Simulation summary

| formula | symmetry | system | theory | remark | substitution energy E_sub [eV] |
|---|---|---|---|---|---|
| LuCa4B3O10 | Cm, No. 8 | Ge substituting for B (site 2 of 2), 1 in 6 | TM | doubtful: it includes the strain energy of another functional's geometry | 4.50 |
| CaSnO3 | R-3 | Pt substituting for Ca, 1 in 6 | r²SCAN+D3(BJ) | doubtful: it includes the strain energy of another functional's geometry | 8.31 |